Computed values

Mo4Se3Te5 in Pm, Ta substituting for Mo (site 3 of 4), 1 in 8; rVV10; lattice parameter along the a axis 6.305 angstrom; b lattice parameter 3.470 angstrom; length of lattice vector c 13.64 angstrom; mean distance between the dopant and its 8 nearest neighbours 2.837 angstrom; atomic volume change ΔΩ/Ω0 0.333 %
In2GaAl3N6 in P3m1, S substituting for N (site 4 of 6), 1 in 18; DFT (r2SCAN); lattice parameter along the a axis 3.286 angstrom; length of lattice vector c 16.30 angstrom; mean distance between the dopant and its 4 nearest neighbours 2.306 angstrom; atomic volume change ΔΩ/Ω0 3.931 %
ordered In0.2Ga0.8Sb in Cm, #8; DFT-PBEsol; lattice parameter along the a axis 7.579 angstrom; b lattice parameter 4.399 angstrom; length of lattice vector c 18.06 angstrom; conventional-cell β 98.00 deg
ordered Ba0.5Sr0.5TiO3 in Amm2, #38, substitutional N on the O site (NO) (site 1 of 4), substitution level 1/18; DFT-PBEsol; lattice parameter along the a axis 3.915 angstrom; b lattice parameter 7.891 angstrom; length of lattice vector c 8.053 angstrom; mean distance between the dopant and its 2 nearest neighbours 1.987 angstrom; atomic volume change ΔΩ/Ω0 1.013 %
Ti7WC4 in R3m, #160; DFT-PBEsol; lattice parameter along the a axis 6.006 angstrom; length of lattice vector c 14.67 angstrom
Mn3Co3Ge2 in Amm2, Zn substituting for Ge (site 2 of 2), 12.5% Zn; DFT-PBE; lattice parameter along the a axis 4.151 angstrom; b lattice parameter 5.191 angstrom; length of lattice vector c 8.759 angstrom; mean distance between the dopant and its 12 nearest neighbours 2.571 angstrom; atomic volume change ΔΩ/Ω0 0.324 %
ordered GeSb2Se0.5Te3.5 in P1, #1; r²SCAN+rVV10; lattice parameter along the a axis 4.215 angstrom; b lattice parameter 7.285 angstrom; length of lattice vector c 14.14 angstrom
ordered Ge0.25Si0.75O2 in Cmmm, #65; DFT-PBE; lattice parameter along the a axis 6.048 angstrom; b lattice parameter 6.100 angstrom; length of lattice vector c 5.493 angstrom
ZrTaCN in R3m, under +4.5% of biaxial strain in the (0001) plane; DFT-PBE; lattice parameter along the a axis 3.353 angstrom; length of lattice vector c 15.27 angstrom
ordered Hg0.5Zn0.5Te in P-4m2, #115; DFT-PBE; lattice parameter along the a axis 4.524 angstrom; length of lattice vector c 6.455 angstrom
PdPtTe2 in R3m, As substituting for Te (next to 3 Pt), 25% As; rev-vdW-DF2; lattice parameter along the a axis 3.940 angstrom; mean distance between the dopant and its 3 nearest neighbours 2.455 angstrom; atomic volume change ΔΩ/Ω0 -4.392 %
γ-Si3N4 in Fd-3m, Ge substituting for Si (6-fold site), 1 in 12; DFT-PBE; lattice parameter along the a axis 7.853 angstrom; mean distance between the dopant and its 6 nearest neighbours 1.971 angstrom; atomic volume change ΔΩ/Ω0 1.668 %
YScAlN3 in Imm2, #44; DFT-PBE; lattice parameter along the a axis 3.165 angstrom; b lattice parameter 4.678 angstrom; length of lattice vector c 9.520 angstrom; density 4.780 g/cm^3; average nearest-neighbor distance 2.167 angstrom; mean bond length at the Al site for 6-fold coordination 2.206 angstrom
TiSnSe4 in P-3m1, #164, substitutional In on the Ti site (InTi), substitution level 1/4; PBE+D3(BJ); lattice parameter along the a axis 3.752 angstrom; length of lattice vector c 11.62 angstrom; mean distance between the dopant and its 6 nearest neighbours 2.741 angstrom; atomic volume change ΔΩ/Ω0 1.840 %
ScCoTeSe in P3m1, #156; DFT (LDA); lattice parameter along the a axis 3.675 angstrom; length of lattice vector c 6.099 angstrom; density 7.228 g/cm^3; average nearest-neighbor distance 2.517 angstrom; shortest interatomic distance 2.444 angstrom
ordered YTiGe0.5Si0.5 in P4mm, #99, substitutional Ga on the Ge site (GaGe), substitution level 1/4; DFT (LDA); lattice parameter along the a axis 3.960 angstrom; length of lattice vector c 7.499 angstrom; mean distance between the dopant and its 9 nearest neighbours 2.846 angstrom; atomic volume change ΔΩ/Ω0 0.263 %